Ga5Al5Sb8As2 (space group #3) was studied in r2SCANh (remark: without LO-TO splitting), where its ω_max(Γ) equals 342 cm-1.
Within r2SCANh, BaTi2SnO6 (space group R3m) (remark: without LO-TO splitting) is found to have an ω_max(Γ) of 816 cm-1.
Sc6Ti2O13 (space group #38) was studied in DFT-r2SCAN (remark: without LO-TO splitting), where its ω_max(Γ) equals 727 cm-1.
Ga4GeSe4 (space group #82) was studied in r2SCANh (remark: without LO-TO splitting), where its ω_max(Γ) equals 292 cm-1.
Within DFT-r2SCAN, Ca3MgB8O16 (space group #4) (remark: without LO-TO splitting) is found to have an ω_max(Γ) of 1474 cm-1.
Within r2SCAN+rVV10, Mn6Sb2S9 (space group P-31m) (remark: without LO-TO splitting) is found to have an ω_max(Γ) of 299 cm-1.
Within DFT-r2SCAN, MgAl2GeN4 (space group #31) (remark: without LO-TO splitting) is found to have an ω_max(Γ) of 802 cm-1.
Within r2SCAN0, SrSc4Si5O17 (space group P21/m) (remark: without LO-TO splitting) is found to have an ω_max(Γ) of 1237 cm-1.
Cu2BeO3 (space group #59) was studied in r2SCAN+U+rVV10 (remark: without LO-TO splitting), where its ω_max(Γ) equals 936 cm-1.
NdPaO4 (space group #141) was studied in r2SCANh (remark: without LO-TO splitting), where its ω_max(Γ) equals 652 cm-1.
Within DFT-r2SCAN, gadolinium metaborate (space group #9) (remark: without LO-TO splitting) is found to have an ω_max(Γ) of 1501 cm-1.
BiTa7O19 (space group #188) was studied in DFT-HSE06 (remark: without LO-TO splitting), where its ω_max(Γ) equals 1010 cm-1.